Relaxed structures from a DFT study of Ru(dmpd)2 adsorbed on Ru(0001) precovered with 10.1 H per nm²

They can include metastable forms and reference structures, such as a clean host or a free molecule. Learned potentials proposed many of the starting structures, and made any amorphous part.

A slab (C14H38Ru101), relaxed in rev-vdW-DF2 with the first 50 atoms held:
153
Lattice="13.5531 0 0 -6.7765 11.7373 0 0 0 27.5" pbc="T T F"
Ru 0 1.565 6
Ru 2.711 1.565 6
Ru 5.421 1.565 6
Ru 8.132 1.565 6
Ru 10.842 1.565 6
Ru -1.355 3.912 6
Ru 1.355 3.912 6
Ru 4.066 3.912 6
Ru 6.777 3.912 6
Ru 9.487 3.912 6
Ru -2.711 6.26 6
Ru 0 6.26 6
Ru 2.711 6.26 6
Ru 5.421 6.26 6
Ru 8.132 6.26 6
Ru -4.066 8.607 6
Ru -1.355 8.607 6
Ru 1.355 8.607 6
Ru 4.066 8.607 6
Ru 6.776 8.607 6
Ru -5.421 10.955 6
Ru -2.711 10.955 6
Ru 0 10.955 6
Ru 2.711 10.955 6
Ru 5.421 10.955 6
Ru 1.355 0.782 8.138
Ru 4.066 0.782 8.138
Ru 6.777 0.782 8.138
Ru 9.487 0.782 8.138
Ru 12.198 0.782 8.138
Ru 0 3.13 8.138
Ru 2.711 3.13 8.138
Ru 5.421 3.13 8.138
Ru 8.132 3.13 8.138
Ru 10.843 3.13 8.138
Ru -1.355 5.477 8.138
Ru 1.355 5.477 8.138
Ru 4.066 5.477 8.138
Ru 6.777 5.477 8.138
Ru 9.487 5.477 8.138
Ru -2.711 7.825 8.138
Ru 0 7.825 8.138
Ru 2.711 7.825 8.138
Ru 5.421 7.825 8.138
Ru 8.132 7.825 8.138
Ru -4.066 10.172 8.138
Ru -1.355 10.172 8.138
Ru 1.355 10.172 8.138
Ru 4.066 10.172 8.138
Ru 6.777 10.172 8.138
Ru 8.137 1.572 10.231
Ru -0.001 1.563 10.262
Ru 2.711 1.565 10.252
Ru 5.427 1.566 10.267
Ru 10.838 1.565 10.263
Ru -1.35 3.912 10.265
Ru 1.36 3.908 10.272
Ru 4.063 3.914 10.256
Ru 6.789 3.906 10.277
Ru 9.482 3.908 10.259
Ru -2.713 6.261 10.264
Ru 0.002 6.261 10.268
Ru 2.714 6.262 10.274
Ru 5.431 6.256 10.267
Ru 8.131 6.255 10.268
Ru -4.066 8.609 10.265
Ru -1.354 8.607 10.261
Ru 1.355 8.609 10.271
Ru 4.066 8.609 10.269
Ru 6.779 8.609 10.266
Ru -5.42 10.952 10.26
Ru -2.712 10.958 10.266
Ru -0.002 10.955 10.263
Ru 2.717 10.953 10.264
Ru 5.426 10.957 10.263
Ru 4.061 0.791 12.35
Ru 6.809 0.788 12.335
Ru 9.497 0.774 12.328
Ru 12.176 0.795 12.341
Ru 10.875 3.136 12.311
Ru 5.398 3.152 12.346
Ru 6.776 5.47 12.34
Ru 9.499 5.465 12.326
Ru 1.356 0.805 12.392
Ru -0.026 3.128 12.366
Ru 2.732 3.131 12.356
Ru 8.164 3.146 12.434
Ru -1.368 5.456 12.355
Ru 1.354 5.477 12.389
Ru 4.076 5.464 12.354
Ru -2.705 7.804 12.39
Ru 0.01 7.824 12.393
Ru 2.708 7.825 12.394
Ru 5.421 7.804 12.389
Ru 8.134 7.802 12.399
Ru -4.063 10.17 12.387
Ru -1.34 10.183 12.386
Ru 1.368 10.177 12.354
Ru 4.059 10.203 12.364
Ru 6.754 10.184 12.39
H 2.707 0.025 13.423
H 5.431 0.025 13.4
H 13.534 0.025 13.419
H 1.358 2.333 13.423
H -0.053 4.665 13.435
H 2.744 4.668 13.428
H -1.371 7.027 13.425
H 1.353 7.041 13.444
H 4.077 7.035 13.427
H 6.78 7.03 13.44
H 9.489 7.017 13.434
H -2.705 9.389 13.418
H 0.004 9.426 13.433
H 5.415 9.408 13.421
H 8.13 9.388 13.416
H 2.709 9.457 13.437
C 8.157 1.778 14.149
H 5.683 2.256 14.148
H 9.023 1.089 14.369
H 7.208 1.22 14.45
H 10.598 2.741 14.575
C 8.44 3.131 14.715
C 5.329 3.009 14.894
H 4.26 2.975 15.113
H 10.164 4.414 15.053
C 9.878 3.358 15.158
C 7.517 4.037 15.393
C 6.101 4.078 15.43
H 5.14 5.988 15.401
H 8.023 4.857 15.914
H -2.156 11.04 15.854
H 3.589 0.726 16.147
C 5.417 5.215 16.138
H 10.016 3.073 16.216
H 2.274 11.205 16.151
Ru 6.786 2.168 16.33
C 4.287 0.019 16.619
H 4.493 4.879 16.628
H 0.03 10.945 16.673
H 10.034 0.81 16.8
H 6.073 5.675 16.89
C 9.235 0.094 17.037
C 6.733 0.152 17.225
C 5.438 0.742 17.267
H -3.056 11.203 17.386
C 7.989 0.796 17.522
H 4.336 2.559 17.586
C 5.291 2.071 17.814
H 2.844 11.173 17.833
C 8.074 2.097 18.099
H 9.07 2.552 18.083
H 5.649 2.3 18.819
H 7.482 2.4 18.96

A slab (H16Ru100), relaxed in rev-vdW-DF2 with the first 50 atoms held:
116
Lattice="13.5531 0 0 -6.7765 11.7373 0 0 0 27.5" pbc="T T F"
Ru 0 1.565 6
Ru 2.711 1.565 6
Ru 5.421 1.565 6
Ru 8.132 1.565 6
Ru 10.842 1.565 6
Ru -1.355 3.912 6
Ru 1.355 3.912 6
Ru 4.066 3.912 6
Ru 6.777 3.912 6
Ru 9.487 3.912 6
Ru -2.711 6.26 6
Ru 0 6.26 6
Ru 2.711 6.26 6
Ru 5.421 6.26 6
Ru 8.132 6.26 6
Ru -4.066 8.607 6
Ru -1.355 8.607 6
Ru 1.355 8.607 6
Ru 4.066 8.607 6
Ru 6.776 8.607 6
Ru -5.421 10.955 6
Ru -2.711 10.955 6
Ru 0 10.955 6
Ru 2.711 10.955 6
Ru 5.421 10.955 6
Ru 1.355 0.782 8.138
Ru 4.066 0.782 8.138
Ru 6.777 0.782 8.138
Ru 9.487 0.782 8.138
Ru 12.198 0.782 8.138
Ru 0 3.13 8.138
Ru 2.711 3.13 8.138
Ru 5.421 3.13 8.138
Ru 8.132 3.13 8.138
Ru 10.843 3.13 8.138
Ru -1.355 5.477 8.138
Ru 1.355 5.477 8.138
Ru 4.066 5.477 8.138
Ru 6.777 5.477 8.138
Ru 9.487 5.477 8.138
Ru -2.711 7.825 8.138
Ru 0 7.825 8.138
Ru 2.711 7.825 8.138
Ru 5.421 7.825 8.138
Ru 8.132 7.825 8.138
Ru -4.066 10.172 8.138
Ru -1.355 10.172 8.138
Ru 1.355 10.172 8.138
Ru 4.066 10.172 8.138
Ru 6.777 10.172 8.138
Ru -0.002 1.564 10.262
Ru 2.712 1.564 10.257
Ru 5.427 1.565 10.265
Ru 8.138 1.569 10.261
Ru 10.837 1.567 10.261
Ru -1.354 3.911 10.259
Ru 1.358 3.91 10.271
Ru 4.069 3.91 10.257
Ru 6.78 3.905 10.259
Ru 9.488 3.906 10.26
Ru -2.712 6.261 10.262
Ru 0.002 6.26 10.27
Ru 2.713 6.258 10.271
Ru 5.427 6.258 10.262
Ru 8.134 6.256 10.271
Ru -4.066 8.607 10.265
Ru -1.353 8.607 10.266
Ru 1.355 8.607 10.27
Ru 4.067 8.605 10.268
Ru 6.778 8.604 10.264
Ru -5.42 10.953 10.258
Ru -2.711 10.957 10.267
Ru -0.001 10.957 10.262
Ru 2.71 10.956 10.257
Ru 5.424 10.957 10.263
Ru 6.797 0.807 12.341
Ru 9.49 0.787 12.321
Ru 12.162 0.803 12.344
Ru 5.428 3.137 12.322
Ru 8.132 3.134 12.323
Ru 10.839 3.125 12.321
Ru 6.78 5.436 12.343
Ru 9.491 5.439 12.343
Ru 1.354 0.802 12.388
Ru 4.084 0.815 12.367
Ru -0.032 3.126 12.364
Ru 2.749 3.129 12.364
Ru -1.374 5.449 12.36
Ru 4.088 5.448 12.363
Ru 1.356 5.475 12.393
Ru -2.709 7.802 12.389
Ru 0.009 7.821 12.392
Ru 2.711 7.823 12.391
Ru 5.419 7.801 12.39
Ru 8.133 7.8 12.396
Ru -4.064 10.171 12.387
Ru -1.338 10.184 12.39
Ru 1.37 10.203 12.359
Ru 4.054 10.201 12.361
Ru 6.757 10.184 12.389
H 2.707 0.024 13.41
H 5.444 0.043 13.419
H 13.532 0.019 13.411
H 1.353 2.329 13.413
H -0.048 4.662 13.429
H 2.752 4.665 13.43
H -1.376 7.027 13.421
H 1.355 7.043 13.442
H 4.084 7.028 13.425
H 6.781 7.014 13.423
H 9.484 7.015 13.425
H -2.71 9.393 13.413
H 0.004 9.419 13.42
H 2.715 9.449 13.426
H 5.417 9.413 13.413
H 8.124 9.391 13.411
